Simulation summary

Within WC, the (100) surface of SrAu2Al2 (space group P4/nmm) (8.9 Å film) is found to have an electron work function of 3.4 eV.
a (110)-oriented AgTeF6 surface (space group No. 225) (9.1 Å slab) was studied in r²SCAN+SOC (remark: doubtful), where its electron work function equals 6.4 eV.
Within GGA-PBEsol, a (010)-oriented La3Pt3Ge surface (space group No. 2) (10.9 Å slab) is found to have an electron work function of 2.6 eV.
Within GGA-PBEsol, the (11-20) surface of ScZrSnC (space group P63mc) (8.3 Å film) is found to have an electron work function of 3.3 eV.
a (100)-oriented Sc3Se2S surface (space group No. 71) (5.6 Å slab) was studied in r²SCAN+SOC, where its electron work function equals 2.9 eV.
Within r²SCAN+SOC, a (110)-oriented Au2AgZn surface (space group No. 123) (4.2 Å slab) is found to have an electron work function of 4.6 eV.
Within DFT-LDA, a (100) film of BaRuIrAs2 (about 8 Å thick) is found to have an electron work function of 3.7 eV.
Within r²SCAN, a (010)-oriented Pd3As2 surface (space group No. 72) (15.4 Å slab) is found to have an electron work function of 4.7 eV.
Within GGA-PBEsol, a (110)-oriented HfCoNiGa surface (space group No. 216) (4.2 Å slab) is found to have an electron work function of 3.9 eV.
Within HSE12, a (100)-oriented BaFeRhAs2 surface (space group No. 119) (7.9 Å slab) is found to have an electron work function of 3.6 eV.
Within HSE, a (10-10)-oriented YNb2B6 surface (space group No. 191) (9.4 Å slab) is found to have an electron work function of 5.1 eV.
Within vdW-DF-cx, a (010)-oriented Mg5Rh6Sn surface (space group No. 65) (19.7 Å slab) is found to have an electron work function of 4.4 eV.
Within WC, a (11-20)-oriented Y3Sc2 surface (space group No. 166) (3.4 Å slab) is found to have an electron work function of 2.2 eV.
Within GGA-PBEsol, the (110) surface of Zr4Zn3Al (space group P4/mmm) (8.6 Å film) is found to have an electron work function of 3.8 eV.
Within GGA-PBEsol, the (10-10) surface of Ti6In2O (space group P-3m1) (10.2 Å film) is found to have an electron work function of 4.2 eV.
a (110)-oriented YGe3 surface (space group No. 63) (7.8 Å slab) was studied in r²SCAN, where its electron work function equals 3.2 eV.
Within r²SCAN+D3(BJ), the (001) surface of Al12Si (space group Im-3) (3.8 Å film) is found to have an electron work function of 4.0 eV.
a (100)-oriented Ag4Cu3 surface (space group No. 107) (7.1 Å slab) was studied in HISS, where its electron work function equals 4.2 eV.
a (10-10)-oriented YNi2In surface (space group No. 194) (11.3 Å slab) was studied in r²SCAN, where its electron work function equals 3.5 eV.
Within WC, a (010)-oriented TaRhGe surface (space group No. 62) (3.8 Å slab) (remark: doubtful) is found to have an electron work function of 4.4 eV.
a (11-20)-oriented RuCu surface (space group No. 187) (7.8 Å slab) was studied in r²SCAN+rVV10, where its electron work function equals 4.6 eV.
Within r²SCAN, the (110) surface of Mg3La4Y (space group P4/mmm) (5.4 Å film) is found to have an electron work function of 3.2 eV.
Within HSE, the (311) facet of NiSi2 (nickel disilicide) (space group No. 225) (9.8 Å slab) is found to have an electron work function of 5.1 eV. Experiment gives NiSi2 (Fm-3m) a work function of 5.03 eV.
The (110) surface of Nb4Ru5Co (space group C2/m) (11.9 Å film) was studied in optPBE-vdW, where its electron work function equals 4.3 eV.